| Formula | System | Theory | Remark | Result |
|---|---|---|---|---|
| As-terminated In0.5Ga0.5As(001)/Al2O3 heterostructure | As dangling bond (backed by one As, one Ga and one In) (charge -1; 1.0 Å into the In0.5Ga0.5As from the interface; nearest its centre are As at 0.0 Å, Ga at 2.5 Å and As at 2.5 Å) in a stack | PBEsol on HSE06 geometries | atoms' shifts narrowly missed their lab check; one small model of the interface; the alloy is an ordered stand-in | defect-induced initial-state Al 2p core-level shift for one atom 3.5 Å from the defect center -0.21 eV; defect-induced initial-state Al 2p core-level shift for one atom 3.6 Å from the defect center -0.02 eV; defect-induced initial-state As 3d core-level shift for one atom 3.8 Å from the defect center -0.25 eV; defect-induced initial-state O 1s core-level shift for one atom 3.9 Å from the defect center -0.29 eV; defect-induced initial-state O 1s core-level shift for one atom 4.0 Å from the defect center -0.20 eV; defect-induced initial-state Al 2p binding-energy shift averaged over 2 atoms 4.1 Å from the defect center -0.22 eV |
| amorphous ZrO2/amorphous Al2O3 heterostructure | interstitial H (charge -1; 0.3 Å into the amorphous ZrO2 from the interface; nearest its centre are H at 0.0 Å, Al at 1.7 Å and Zr at 1.9 Å) in a stack | PBEsol on HSE06 geometries | atoms' shifts narrowly missed their lab check; one small model of the interface | defect-induced initial-state Al 2p core-level shift for one atom 1.7 Å from the defect center -0.46 eV; defect-induced initial-state Zr 3d core-level shift for one atom 1.9 Å from the defect center -0.49 eV; initial-state O 1s binding-energy shift caused by the defect (mean over 2 atoms 2.3 Å from the defect's centre, the 3rd highest in value of 3 sorts there) -0.51 eV; defect-induced O 1s XPS binding energy shift in the initial-state approximation for an atom located 2.3 Å from the center of the defect, ranked 2nd of the 3 types there in descending order of value -0.38 eV; defect-induced initial-state O 1s binding-energy shift for one atom 2.3 Å from the defect center (highest value among 3 site types at that distance) -0.11 eV; defect-induced initial-state O 1s core-level shift for one atom 2.5 Å from the defect center -0.24 eV |
| TiN(001)/a-Al2O3/TiN(001) (+5.2 O/nm²) | O vacancy (3.8 Å into the amorphous Al2O3 from the electrode's outer plane; nearest its centre are Al at 2.1 Å, O at 2.4 Å and O at 2.4 Å) in a stack | PBEsol on r2SCAN geometries | atoms' shifts narrowly missed their lab check; one small model of the interface; the stack has a lower, rebuilt form | defect-induced initial-state Al 2p core-level shift for one atom 3.0 Å from the defect center -0.33 eV; initial-state Al 2p core-electron binding energy shift (ΔCEBE) induced by the defect on one atom lying 3.1 Å from its centre, the lower in value of 2 classes at that radius -0.15 eV; defect-induced initial-state Al 2p binding-energy shift for one atom 3.1 Å from the defect center (higher-valued of 2 site types at that distance) 0.21 eV; defect-induced initial-state Al 2p core-level shift for one atom 3.2 Å from the defect center -0.15 eV; defect-induced initial-state O 1s core-level shift for one atom 3.3 Å from the defect center 0.16 eV |
| GaN(0001)–Al2O3 interface structure | O vacancy (charge +2; 4.8 Å into the amorphous Al2O3 from the interface at the Ga face (0001) of GaN; nearest its centre are Al at 2.0 Å, O at 2.5 Å and O at 2.6 Å) in a stack | PBEsol on HSE06 geometries | atoms' shifts narrowly missed their lab check; one small model of the interface; the glass has partly ordered; includes a wider rearrangement of the stack | defect-induced initial-state Al 2p binding-energy shift for one atom 3.4 Å from the defect center (higher-valued of 2 site types at that distance) 0.54 eV; defect-induced initial-state O 1s core-level shift for one atom 3.5 Å from the defect center 0.30 eV; defect-induced initial-state O 1s core-level shift for one atom 3.6 Å from the defect center -0.11 eV; defect-induced initial-state O 1s core-level shift for one atom 3.7 Å from the defect center 0.42 eV |
| amorphous Al2O3 on amorphous InGaZn4O7 | O vacancy with added 2 H (charge +2; 1.2 Å into the amorphous Al2O3 from the interface; nearest its centre are H at 1.5 Å, Al at 1.9 Å and O at 2.0 Å) in a stack | PBEsol on HSE06 geometries | atoms' shifts narrowly missed their lab check; one small model of the interface; includes a wider rearrangement of the stack | defect-induced initial-state Al 2p core-level shift for one atom 2.3 Å from the defect center 0.43 eV; defect-induced initial-state Zn 2p core-level shift for one atom 2.7 Å from the defect center 0.88 eV; defect-induced initial-state O 1s core-level shift for one atom 2.8 Å from the defect center 0.40 eV; defect-induced initial-state Zn 2p core-level shift for one atom 2.9 Å from the defect center 1.20 eV; defect-induced initial-state Al 2p core-level shift for one atom 2.9 Å from the defect center 0.93 eV; defect-induced initial-state O 1s core-level shift for one atom 3.1 Å from the defect center 0.91 eV |
| amorphous Al2O3 on amorphous InGaZnO4 | O vacancy with added N (charge 0; spin moment 1 μB; 0.6 Å into the amorphous InGaZnO4 from the interface; nearest its centre are N at 0.0 Å, Al at 1.8 Å and Ga at 2.0 Å) in a stack | PBEsol on HSE06 geometries | atoms' shifts narrowly missed their lab check; one small model of the interface | defect-induced initial-state Al 2p core-level shift for one atom 1.8 Å from the defect center -0.11 eV; defect-induced initial-state Ga 2p core-level shift for one atom 2.0 Å from the defect center -0.14 eV; defect-induced initial-state In 3d core-level shift for one atom 2.2 Å from the defect center -0.20 eV; defect-induced initial-state O 1s core-level shift for one atom 2.6 Å from the defect center 0.56 eV; defect-induced initial-state O 1s core-level shift for one atom 2.7 Å from the defect center -0.23 eV; defect-induced initial-state O 1s core-level shift for one atom 2.8 Å from the defect center -0.10 eV |
| amorphous Al2O3/amorphous InGa3Zn2O8 heterostructure | O vacancy with added 2 H (charge +4; 1.1 Å into the amorphous Al2O3 from the interface; nearest its centre are O at 1.2 Å, Al at 1.5 Å and H at 1.8 Å) in a stack | PBEsol on HSE06 geometries | atoms' shifts narrowly missed their lab check; one small model of the interface; includes a wider rearrangement of the stack; atoms move off their sites; the passivant doesn't stay bonded at the defect | defect-induced initial-state Al 2p core-level shift for one atom 3.7 Å from the defect center 0.93 eV; defect-induced initial-state O 1s core-level shift for one atom 3.7 Å from the defect center 1.21 eV; initial-state Al 2p core-electron binding energy shift (ΔCEBE) induced by the defect on one atom lying 4.0 Å from its centre, the lower in value of 2 classes at that radius 0.61 eV; defect-induced initial-state Al 2p binding-energy shift for one atom 4.0 Å from the defect center (higher-valued of 2 site types at that distance) 1.15 eV; defect-induced initial-state O 1s core-level shift for one atom 4.0 Å from the defect center 0.73 eV; initial-state O 1s core-electron binding energy shift (ΔCEBE) induced by the defect on one atom lying 4.8 Å from its centre, the lower in value of 2 classes at that radius 1.07 eV |
| amorphous Al2O3/amorphous SiO2 heterostructure | O vacancy (charge -2; 4.4 Å into the amorphous Al2O3 from the interface; nearest its centre are Al at 1.5 Å, Al at 1.6 Å and Al at 1.7 Å) in a stack | PBEsol on HSE06 geometries | atoms' shifts narrowly missed their lab check; one small model of the interface; includes a wider rearrangement of the stack | defect-induced initial-state Al 2p core-level shift for one atom 1.5 Å from the defect center -0.58 eV; defect-induced initial-state Al 2p core-level shift for one atom 1.6 Å from the defect center -0.94 eV; defect-induced initial-state Al 2p core-level shift for one atom 1.7 Å from the defect center -1.09 eV; defect-induced initial-state O 1s core-level shift for one atom 1.9 Å from the defect center -0.25 eV; defect-induced initial-state O 1s core-level shift for one atom 2.5 Å from the defect center -0.80 eV; defect-induced initial-state O 1s core-level shift for one atom 2.7 Å from the defect center -0.89 eV |
| TaN(001)/a-Al2O3/TaN(001) (+4.8 O/nm²) | Al on Ta's site (0.3 Å outside the electrode's outer plane; nearest its centre are Al at 0.0 Å, O at 1.8 Å and N at 1.8 Å) in a stack | PBEsol on r2SCAN geometries | atoms' shifts narrowly missed their lab check; one small model of the interface; the stack has a lower, rebuilt form | defect-induced initial-state Al 2p core-level shift for one atom 3.2 Å from the defect center 0.10 eV; defect-induced initial-state Ta 4f core-level shift for one atom 3.2 Å from the defect center 0.19 eV; defect-induced initial-state O 1s core-level shift for one atom 3.3 Å from the defect center 0.08 eV; defect-induced initial-state Ta 4f core-level shift for one atom 3.4 Å from the defect center -0.19 eV |
| Al2O3 on Al0.25Ga0.75N(0001) | O vacancy (charge +2; 2.9 Å into the amorphous Al2O3 from the interface at the N face (000-1) of Al0.25Ga0.75N; nearest its centre are Al at 2.2 Å, O at 2.2 Å and Al at 2.3 Å) in a stack | PBEsol on HSE06 geometries | atoms' shifts narrowly missed their lab check; one small model of the interface; the glass has partly ordered; includes a wider rearrangement of the stack; atoms move off their sites | defect-induced initial-state Al 2p core-level shift for one atom 3.4 Å from the defect center 1.89 eV; initial-state Al 2p core-electron binding energy shift (ΔCEBE) induced by the defect on one atom lying 3.5 Å from its centre, the lower in value of 2 classes at that radius 1.11 eV; defect-induced initial-state Al 2p binding-energy shift for one atom 3.5 Å from the defect center (higher-valued of 2 site types at that distance) 1.50 eV; defect-induced initial-state Al 2p core-level shift for one atom 3.6 Å from the defect center 0.87 eV |
| fully strained Al0.25Ga0.75N on (0001) GaN | interstitial H (charge -1; 4.8 Å into the Al0.25Ga0.75N from the interface at the Ga face (0001) of GaN; nearest its centre are H at 0.0 Å, Al at 1.8 Å and Ga at 1.8 Å) in a stack | PBEsol on HSE06 geometries | atoms' shifts narrowly missed their lab check; one small model of the interface; the alloy is an ordered stand-in | defect-induced initial-state Al 2p core-level shift for one atom 2.7 Å from the defect center -0.29 eV; defect-induced initial-state Ga 2p binding-energy shift averaged over 2 atoms 3.7 Å from the defect center -0.44 eV; defect-induced initial-state Ga 2p core-level shift for one atom 3.8 Å from the defect center -0.47 eV; defect-induced initial-state Al 2p core-level shift for one atom 3.8 Å from the defect center -0.43 eV |